Computed values

| Formula | Symmetry | Theory | Result |
|---|---|---|---|
| Mn5B3 | I4/mcm, tetragonal | r2SCAN | electrons per atom (filled shells, Mn 3d) 5.8; band centre from the Fermi level (filled shells, Mn 3d) -2.44 eV; electrons per atom (filled shells, B 2p) 2.7; band centre from the Fermi level (filled shells, B 2p) -4.39 eV |
| CuYCaTe2S | Cmcm, orthorhombic | r2SCAN | electrons per atom (filled shells, Y 4d) 2.0; electrons per atom (filled shells, Cu 3d) 9.8; band centre from the valence band top (filled shells, Cu 3d) -2.29 eV; electrons per atom (filled shells, Te 5s) 1.8; band centre from the valence band top (filled shells, Te 5s) -11.00 eV; electrons per atom (filled shells, Te 5p) 4.9 |